Formula; System; Method; Remark; Formation energy per atom relative to the bulk metal [eV]
Mo_2/GaAs(110) (clean surface); lowest form found, including any reaction with the surface; GGA-PBEsol; "the same calculation in r2SCAN+rVV10 missed its lab check; an atom lies within the surface; it reacts with the surface, and a lower structure may well be missing"; 1.94